Simulation summary

Compound; Space group; Theory; Result
NiCo4Hf; F-43m; DFT (r2SCAN); "main component V_zz of the EFG tensor at Hf 0.00 ×10²¹ V/m²; main component V_zz of the EFG tensor at Co -4.08 ×10²¹ V/m²; EFG asymmetry (Co) 0.00; abs(C_Q) for Co 41.4 MHz; highest pure quadrupole resonance frequency of cobalt 8.87 MHz; main component V_zz of the EFG tensor at Ni 0.00 ×10²¹ V/m²"
PdSr2Ge2; C2/m; DFT (r2SCAN); "main component V_zz of the EFG tensor at Pd 13.3 ×10²¹ V/m²; EFG asymmetry (Pd) 0.20; abs(C_Q) for Pd 213 MHz; highest pure quadrupole resonance frequency of palladium 63.3 MHz"
SrSc2Se4O12; P-1; DFT (r2SCAN); "main component V_zz of the EFG tensor at Sr -5.98 ×10²¹ V/m²; EFG asymmetry (Sr) 0.89; abs(C_Q) for Sr 44.1 MHz; highest pure quadrupole resonance frequency of strontium 6.86 MHz"
PdHf2Si2; P4/mbm; DFT (r2SCAN); "main component V_zz of the EFG tensor at Hf -11.9 ×10²¹ V/m²; EFG asymmetry (Hf) 0.46; abs(C_Q) for Hf 966 MHz; highest pure quadrupole resonance frequency of hafnium 203 MHz; main component V_zz of the EFG tensor at Pd -4.34 ×10²¹ V/m²; EFG asymmetry (Pd) 0.00"
CuRh3Mg4; I4/mmm; DFT (r2SCAN); "main component V_zz of the EFG tensor at Mg -0.39 ×10²¹ V/m²; EFG asymmetry (Mg) 0.31; abs(C_Q) for Mg 1.86 MHz; highest pure quadrupole resonance frequency of magnesium 0.547 MHz; main component V_zz of the EFG tensor at Cu -1.05 ×10²¹ V/m²; EFG asymmetry (Cu) 0.00"
PdTlLiO4; Imma; DFT (r2SCAN); "main component V_zz of the EFG tensor at Li 0.149 ×10²¹ V/m²; EFG asymmetry (Li) 1; abs(C_Q) for Li 0.144 MHz; highest pure quadrupole resonance frequency of lithium 0.083 MHz; main component V_zz of the EFG tensor at Tl 22.1 ×10²¹ V/m²; EFG asymmetry (Tl) 0.93"
TiMnAs; Pnma; DFT (r2SCAN); "main component V_zz of the EFG tensor at Ti -1.66 ×10²¹ V/m²; EFG asymmetry (Ti) 0.17; abs(C_Q) for Ti 9.90 MHz; highest pure quadrupole resonance frequency of titanium 2.12 MHz; main component V_zz of the EFG tensor at Mn 2.14 ×10²¹ V/m²; EFG asymmetry (Mn) 0.73"
YFe2GaC; Cmcm; DFT (r2SCAN); "main component V_zz of the EFG tensor at Y 4.95 ×10²¹ V/m²; EFG asymmetry (Y) 0.09; main component V_zz of the EFG tensor at Fe 3.86 ×10²¹ V/m²; EFG asymmetry (Fe) 0.94; main component V_zz of the EFG tensor at Ga 6.62 ×10²¹ V/m²; EFG asymmetry (Ga) 0.77"